Relaxed structures from a DFT study of Nb on Si's site at the C core of the Lomer edge dislocation in SiC (F-43m)

They can include metastable forms and reference structures, such as a clean host or a free molecule. Learned potentials proposed many of the starting structures, and made any amorphous part.

The defect in the dipole's cell (C280NbSi279, net moment 1 μB), relaxed in r2SCAN:
560
Lattice="15.3561 -15.482 -1.5404 15.3562 15.482 1.5401 0 0 12.3218" pbc="T T T"
Si 15.323 -13.816 0
C 16.974 -12.724 0
C 13.927 -12.645 0
Si 15.748 -9.397 0
Si 18.826 -9.446 0
Si 12.738 -9.32 0
Si 9.729 -9.208 0
C 20.429 -8.36 -0.001
C 14.276 -8.265 0
C 17.313 -8.306 0
C 8.187 -8.196 0
C 11.27 -8.208 0
Si 6.65 -5.163 0
Si 9.725 -5.163 0
Si 12.732 -5.073 0
Si 15.727 -4.99 0
Si 18.814 -4.95 0
Si 21.948 -4.909 -0.006
Si 25.139 -4.909 -0.006
C 8.187 -4.178 0
C 5.18 -4.06 0
C 11.195 -4.06 0
C 14.16 -3.907 0
C 17.208 -3.861 0.001
C 20.33 -3.791 0.004
C 23.543 -3.789 -0.038
C 26.757 -3.792 0.004
Si 7.039 -1.041 0
Si 9.336 -1.041 0
Si 4.182 -0.678 0
Si 12.193 -0.677 0
Si 1.135 -0.581 0
Si 15.24 -0.581 0
Si 18.334 -0.507 -0.002
Si 28.754 -0.507 -0.002
Si 21.478 -0.327 -0.007
Si 25.61 -0.326 -0.007
C 15.08 -14.901 1.541
Si 14.079 -11.56 1.542
Si 17.126 -11.632 1.541
C 18.76 -10.563 1.54
C 15.668 -10.488 1.541
C 12.679 -10.374 1.541
Si 8.187 -7.184 1.54
Si 11.272 -7.188 1.54
Si 14.286 -7.197 1.54
Si 17.323 -7.194 1.54
Si 20.429 -7.214 1.54
Si 23.543 -7.218 1.54
C 6.641 -6.178 1.54
C 9.734 -6.177 1.54
C 12.776 -6.119 1.54
C 15.785 -6.084 1.54
C 18.864 -6.078 1.54
C 21.981 -6.054 1.54
Si 8.187 -3.176 1.54
Si 5.254 -3.018 1.54
Si 11.121 -3.018 1.54
Si 14.031 -2.822 1.54
Si 17.072 -2.757 1.54
Si 20.203 -2.649 1.54
Si 26.886 -2.649 1.54
Nb 23.546 -2.399 1.542
C 6.773 -2.05 1.54
C 9.602 -2.05 1.54
C 3.936 -1.758 1.54
C 12.439 -1.758 1.54
C 15.448 -1.668 1.54
C 18.517 -1.604 1.54
C 28.57 -1.604 1.54
C 21.588 -1.377 1.54
C 25.501 -1.376 1.54
Si 6.237 1.434 1.54
Si 10.138 1.434 1.54
Si 3.053 1.598 1.54
Si 13.322 1.598 1.54
Si 16.408 1.666 1.54
Si 19.422 1.773 1.54
Si 27.666 1.773 1.54
Si 22.255 2.087 1.54
Si 24.833 2.087 1.54
C 8.187 2.407 1.54
C 4.782 2.654 1.54
C 11.592 2.654 1.54
C 14.757 2.758 1.54
C 17.804 2.837 1.54
C 20.698 3.049 1.54
C 26.389 3.049 1.54
C 23.544 3.323 1.54
Si 6.621 5.941 1.54
Si 9.754 5.94 1.54
Si 12.905 6.036 1.54
Si 15.983 6.085 1.54
Si 18.993 6.162 1.54
Si 22.002 6.274 1.54
C 8.188 7.104 1.54
C 11.302 7.122 1.539
C 14.418 7.176 1.54
C 17.455 7.217 1.54
C 20.461 7.274 1.54
Si 18.999 10.409 1.54
Si 12.917 10.531 1.541
Si 16.004 10.491 1.54
C 14.523 11.621 1.541
C 17.571 11.575 1.54
Si 15.32 -13.816 3.082
C 16.973 -12.724 3.081
C 13.926 -12.645 3.085
Si 15.748 -9.396 3.081
Si 18.826 -9.446 3.081
Si 12.738 -9.32 3.081
Si 9.729 -9.208 3.081
C 20.429 -8.36 3.082
C 14.276 -8.265 3.081
C 17.313 -8.305 3.081
C 8.187 -8.196 3.081
C 11.27 -8.208 3.081
Si 6.65 -5.163 3.081
Si 9.725 -5.163 3.081
Si 12.732 -5.073 3.081
Si 15.727 -4.99 3.081
Si 18.814 -4.95 3.08
Si 21.948 -4.91 3.087
Si 25.14 -4.91 3.086
C 8.187 -4.178 3.081
C 5.18 -4.06 3.081
C 11.195 -4.06 3.08
C 14.16 -3.907 3.08
C 17.208 -3.861 3.08
C 20.33 -3.791 3.077
C 23.543 -3.789 3.119
C 26.757 -3.791 3.077
Si 7.039 -1.041 3.081
Si 9.336 -1.041 3.081
Si 4.182 -0.677 3.081
Si 12.193 -0.677 3.081
Si 1.135 -0.581 3.081
Si 15.24 -0.581 3.081
Si 18.334 -0.507 3.082
Si 28.754 -0.507 3.082
Si 21.478 -0.327 3.088
Si 25.61 -0.326 3.088
C 5.9 0.376 3.081
C 10.475 0.376 3.081
C 2.805 0.516 3.081
C 13.57 0.516 3.081
C 16.651 0.581 3.081
C 19.726 0.699 3.093
C 27.361 0.699 3.092
C 22.718 1.066 3.08
C 24.37 1.066 3.08
Si 8.187 3.575 3.081
Si 4.908 3.759 3.081
Si 11.467 3.759 3.081
Si 14.605 3.85 3.081
Si 17.652 3.922 3.082
Si 20.608 4.1 3.081
Si 26.48 4.1 3.081
Si 23.544 4.287 3.081
C 6.596 4.78 3.081
C 9.778 4.78 3.081
C 12.971 4.919 3.081
C 16.063 4.994 3.081
C 19.052 5.108 3.081
C 22.013 5.269 3.081
C 25.074 5.269 3.081
Si 11.303 8.268 3.081
Si 14.408 8.287 3.081
Si 17.445 8.285 3.081
Si 20.459 8.294 3.08
C 9.75 9.428 3.08
C 12.868 9.404 3.081
C 15.946 9.398 3.081
C 18.955 9.363 3.08
Si 14.659 12.725 3.081
Si 17.7 12.66 3.08
C 16.283 13.814 3.081
C 15.07 -14.905 4.621
Si 14.078 -11.56 4.623
Si 17.124 -11.632 4.622
C 18.76 -10.563 4.622
C 15.667 -10.488 4.622
C 12.678 -10.374 4.622
Si 8.187 -7.184 4.621
Si 11.272 -7.187 4.621
Si 14.286 -7.197 4.621
Si 17.323 -7.194 4.621
Si 20.428 -7.215 4.625
Si 23.544 -7.217 4.623
C 6.641 -6.177 4.621
C 9.734 -6.177 4.621
C 12.777 -6.119 4.621
C 15.786 -6.083 4.621
C 18.864 -6.078 4.621
C 21.977 -6.055 4.628
Si 8.187 -3.175 4.621
Si 5.251 -3.018 4.621
Si 11.123 -3.018 4.621
Si 14.038 -2.822 4.621
Si 17.092 -2.758 4.62
Si 20.25 -2.668 4.617
Si 26.837 -2.668 4.617
Si 23.543 -2.528 4.619
C 6.772 -2.05 4.621
C 9.603 -2.05 4.621
C 3.932 -1.759 4.621
C 12.443 -1.759 4.621
C 15.461 -1.67 4.62
C 18.553 -1.609 4.619
C 28.534 -1.609 4.619
C 21.758 -1.474 4.614
C 25.33 -1.473 4.613
Si 6.236 1.434 4.621
Si 10.139 1.434 4.621
Si 3.051 1.598 4.621
Si 13.324 1.598 4.621
Si 16.411 1.665 4.622
Si 19.423 1.772 4.628
Si 27.664 1.772 4.628
Si 22.254 2.086 4.621
Si 24.833 2.086 4.621
C 8.187 2.407 4.621
C 4.782 2.654 4.621
C 11.593 2.654 4.621
C 14.758 2.758 4.622
C 17.806 2.837 4.625
C 20.699 3.049 4.622
C 26.388 3.049 4.622
C 23.544 3.322 4.621
Si 6.621 5.941 4.622
Si 9.754 5.94 4.622
Si 12.905 6.036 4.622
Si 15.983 6.085 4.622
Si 18.993 6.162 4.621
Si 22.002 6.274 4.621
C 8.188 7.104 4.622
C 11.302 7.122 4.622
C 14.418 7.176 4.621
C 17.455 7.217 4.621
C 20.461 7.274 4.621
Si 18.999 10.409 4.621
Si 12.917 10.532 4.62
Si 16.004 10.491 4.621
C 14.523 11.621 4.62
C 17.571 11.575 4.621
Si 15.315 -13.82 6.161
C 13.919 -12.65 6.161
C 16.969 -12.726 6.161
Si 15.749 -9.396 6.161
Si 18.826 -9.446 6.162
Si 12.738 -9.319 6.161
Si 9.729 -9.207 6.161
C 20.429 -8.36 6.164
C 14.277 -8.265 6.161
C 17.314 -8.305 6.161
C 8.187 -8.195 6.161
C 11.27 -8.208 6.161
Si 6.649 -5.162 6.161
Si 9.726 -5.162 6.161
Si 12.734 -5.073 6.161
Si 15.73 -4.989 6.161
Si 18.819 -4.95 6.16
Si 21.961 -4.885 6.159
Si 25.126 -4.885 6.159
C 8.187 -4.178 6.161
C 5.178 -4.059 6.161
C 11.196 -4.059 6.161
C 14.163 -3.907 6.161
C 17.213 -3.86 6.161
C 20.337 -3.792 6.16
C 26.75 -3.792 6.16
C 23.544 -3.694 6.159
Si 7.038 -1.041 6.161
Si 9.337 -1.041 6.161
Si 4.178 -0.678 6.161
Si 12.197 -0.678 6.161
Si 1.127 -0.583 6.161
Si 15.248 -0.583 6.161
Si 18.352 -0.515 6.161
Si 28.735 -0.514 6.161
Si 21.546 -0.362 6.16
Si 25.541 -0.362 6.16
C 5.898 0.376 6.161
C 10.477 0.376 6.161
C 2.8 0.514 6.161
C 13.575 0.514 6.161
C 16.662 0.577 6.161
C 19.756 0.676 6.161
C 27.332 0.677 6.161
C 22.724 1.068 6.161
C 24.363 1.068 6.161
Si 8.187 3.574 6.162
Si 4.907 3.759 6.162
Si 11.468 3.759 6.162
Si 14.607 3.85 6.162
Si 17.653 3.922 6.163
Si 20.609 4.101 6.162
Si 26.479 4.101 6.162
Si 23.544 4.287 6.162
C 6.596 4.78 6.162
C 9.779 4.78 6.162
C 12.971 4.919 6.162
C 16.064 4.994 6.162
C 19.053 5.108 6.162
C 22.013 5.269 6.162
C 25.074 5.269 6.161
Si 11.303 8.267 6.165
Si 14.408 8.288 6.161
Si 17.445 8.285 6.161
Si 20.459 8.295 6.161
C 9.754 9.427 6.169
C 12.867 9.404 6.161
C 15.945 9.399 6.161
C 18.954 9.363 6.161
Si 14.639 12.724 6.16
Si 17.693 12.66 6.161
C 16.27 13.813 6.16
C 15.07 -14.905 7.701
Si 14.078 -11.56 7.699
Si 17.124 -11.633 7.701
C 18.759 -10.564 7.701
C 15.667 -10.488 7.7
C 12.678 -10.374 7.701
Si 8.187 -7.184 7.701
Si 11.272 -7.187 7.701
Si 14.287 -7.196 7.701
Si 17.325 -7.193 7.701
Si 20.433 -7.208 7.701
Si 23.544 -7.211 7.701
C 6.641 -6.177 7.701
C 9.734 -6.177 7.701
C 12.777 -6.119 7.701
C 15.787 -6.083 7.701
C 18.867 -6.076 7.701
C 21.988 -6.038 7.701
Si 8.187 -3.175 7.701
Si 5.251 -3.017 7.701
Si 11.124 -3.017 7.701
Si 14.04 -2.822 7.701
Si 17.095 -2.759 7.701
Si 20.255 -2.668 7.701
Si 26.833 -2.668 7.701
Si 23.544 -2.533 7.701
C 6.771 -2.05 7.701
C 9.603 -2.05 7.701
C 3.93 -1.759 7.701
C 12.444 -1.759 7.701
C 15.463 -1.67 7.701
C 18.558 -1.611 7.701
C 28.529 -1.611 7.701
C 21.769 -1.48 7.701
C 25.318 -1.48 7.701
Si 6.235 1.433 7.701
Si 10.14 1.433 7.701
Si 3.048 1.597 7.701
Si 13.327 1.597 7.701
Si 16.416 1.662 7.701
Si 19.436 1.76 7.701
Si 27.652 1.76 7.701
Si 22.254 2.085 7.701
Si 24.833 2.085 7.701
C 8.187 2.406 7.701
C 4.78 2.653 7.701
C 11.595 2.653 7.701
C 14.762 2.756 7.701
C 17.813 2.831 7.701
C 20.7 3.048 7.701
C 26.387 3.048 7.701
C 23.544 3.321 7.701
Si 6.621 5.941 7.702
Si 9.754 5.941 7.702
Si 12.905 6.036 7.703
Si 15.982 6.086 7.702
Si 18.993 6.163 7.701
Si 22.002 6.275 7.701
C 8.188 7.105 7.703
C 11.302 7.122 7.704
C 14.417 7.177 7.702
C 17.454 7.217 7.702
C 20.461 7.274 7.701
Si 18.997 10.409 7.701
Si 12.912 10.532 7.701
Si 16.001 10.493 7.701
C 14.518 11.622 7.701
C 17.568 11.575 7.701
Si 15.32 -13.817 9.24
C 16.972 -12.725 9.241
C 13.925 -12.645 9.237
Si 15.748 -9.396 9.241
Si 18.826 -9.446 9.24
Si 12.738 -9.319 9.241
Si 9.729 -9.208 9.241
C 20.429 -8.36 9.238
C 14.277 -8.265 9.241
C 17.314 -8.305 9.241
C 8.187 -8.196 9.241
C 11.27 -8.208 9.241
Si 6.649 -5.162 9.242
Si 9.726 -5.162 9.242
Si 12.734 -5.073 9.241
Si 15.73 -4.989 9.242
Si 18.819 -4.95 9.242
Si 21.961 -4.885 9.244
Si 25.126 -4.885 9.244
C 8.187 -4.178 9.242
C 5.178 -4.06 9.242
C 11.196 -4.059 9.242
C 14.163 -3.907 9.242
C 17.213 -3.86 9.242
C 20.337 -3.792 9.243
C 26.75 -3.792 9.243
C 23.544 -3.694 9.243
Si 7.038 -1.041 9.241
Si 9.337 -1.041 9.241
Si 4.178 -0.678 9.242
Si 12.197 -0.678 9.241
Si 1.127 -0.583 9.242
Si 15.248 -0.583 9.241
Si 18.352 -0.515 9.242
Si 28.735 -0.514 9.242
Si 21.546 -0.362 9.242
Si 25.541 -0.362 9.242
C 5.898 0.376 9.242
C 10.477 0.376 9.242
C 2.8 0.514 9.242
C 13.575 0.514 9.242
C 16.662 0.577 9.242
C 19.756 0.676 9.241
C 27.332 0.677 9.241
C 22.724 1.068 9.242
C 24.363 1.068 9.242
Si 8.187 3.574 9.241
Si 4.907 3.759 9.241
Si 11.468 3.758 9.241
Si 14.607 3.849 9.241
Si 17.653 3.922 9.239
Si 20.609 4.101 9.241
Si 26.479 4.101 9.241
Si 23.544 4.287 9.241
C 6.596 4.779 9.241
C 9.779 4.779 9.241
C 12.972 4.917 9.241
C 16.064 4.994 9.24
C 19.053 5.108 9.241
C 22.013 5.269 9.241
C 25.074 5.269 9.241
Si 11.298 8.274 9.241
Si 14.406 8.289 9.241
Si 17.444 8.286 9.242
Si 20.459 8.295 9.241
C 9.743 9.444 9.241
C 12.864 9.406 9.242
C 15.944 9.399 9.242
C 18.954 9.363 9.241
Si 14.636 12.723 9.242
Si 17.691 12.66 9.241
C 16.268 13.812 9.242
C 15.08 -14.901 10.781
Si 14.079 -11.56 10.78
Si 17.126 -11.632 10.781
C 18.76 -10.563 10.781
C 15.668 -10.488 10.781
C 12.679 -10.374 10.781
Si 8.187 -7.184 10.782
Si 11.272 -7.188 10.782
Si 14.286 -7.197 10.781
Si 17.323 -7.194 10.781
Si 20.428 -7.215 10.777
Si 23.543 -7.217 10.779
C 6.641 -6.177 10.782
C 9.734 -6.177 10.782
C 12.777 -6.119 10.781
C 15.786 -6.083 10.781
C 18.864 -6.078 10.781
C 21.977 -6.055 10.774
Si 8.187 -3.175 10.782
Si 5.251 -3.018 10.782
Si 11.123 -3.018 10.782
Si 14.038 -2.822 10.782
Si 17.092 -2.758 10.783
Si 20.25 -2.668 10.785
Si 26.837 -2.668 10.785
Si 23.543 -2.529 10.784
C 6.772 -2.05 10.782
C 9.603 -2.05 10.782
C 3.932 -1.759 10.782
C 12.443 -1.759 10.782
C 15.461 -1.67 10.782
C 18.553 -1.609 10.784
C 28.534 -1.609 10.783
C 21.758 -1.474 10.789
C 25.33 -1.474 10.789
Si 6.236 1.434 10.781
Si 10.139 1.434 10.782
Si 3.051 1.597 10.781
Si 13.324 1.597 10.781
Si 16.411 1.665 10.78
Si 19.423 1.772 10.775
Si 27.664 1.772 10.775
Si 22.254 2.086 10.781
Si 24.833 2.086 10.781
C 8.187 2.406 10.782
C 4.781 2.654 10.782
C 11.593 2.653 10.782
C 14.759 2.757 10.781
C 17.806 2.837 10.778
C 20.699 3.049 10.78
C 26.388 3.049 10.78
C 23.544 3.322 10.781
Si 6.621 5.941 10.78
Si 9.754 5.941 10.78
Si 12.905 6.035 10.78
Si 15.983 6.085 10.781
Si 18.993 6.162 10.781
Si 22.002 6.274 10.781
C 8.188 7.105 10.78
C 11.302 7.122 10.779
C 14.417 7.176 10.781
C 17.454 7.217 10.781
C 20.461 7.274 10.781
Si 18.997 10.409 10.782
Si 12.912 10.532 10.782
Si 16.001 10.492 10.782
C 14.518 11.622 10.782
C 17.568 11.575 10.782
C 5.9 0.376 12.322
C 10.475 0.376 12.322
C 2.805 0.516 12.322
C 13.57 0.516 12.322
C 16.651 0.581 12.321
C 19.726 0.699 12.31
C 27.361 0.699 12.31
C 22.718 1.066 12.322
C 24.37 1.066 12.322
Si 8.187 3.574 12.321
Si 4.908 3.759 12.321
Si 11.467 3.759 12.321
Si 14.605 3.85 12.321
Si 17.652 3.922 12.32
Si 20.608 4.1 12.321
Si 26.48 4.1 12.321
Si 23.544 4.287 12.321
C 6.596 4.78 12.321
C 9.778 4.78 12.321
C 12.97 4.919 12.321
C 16.063 4.994 12.321
C 19.052 5.108 12.322
C 22.013 5.269 12.322
C 25.074 5.269 12.321
Si 11.303 8.267 12.318
Si 14.408 8.288 12.322
Si 17.445 8.285 12.322
Si 20.459 8.294 12.322
C 9.754 9.427 12.314
C 12.867 9.404 12.322
C 15.945 9.398 12.322
C 18.954 9.363 12.322
Si 14.639 12.724 12.323
Si 17.693 12.66 12.322
C 16.271 13.812 12.322
